Calculated properties

WTiO4 in Cmmm, #65, at 5 GPa by DFT-PBEsol => volume 11 Å³ per atom
Hf2NbTi3C6 in C2/m, #12, -3.6% biaxial strain in the (001) plane by MACE-MPA-0 (machine-learned potential) => volume 11 Å³ per atom
Zr4InAlC2 in P-6m2, #187 by PET-OMat-S (machine-learned potential) => volume 18 Å³ per atom
VSnSe4 in P-3m1, #164, -1.5% uniaxial strain along [11-20] by PBE+D3(BJ) => volume 22 Å³ per atom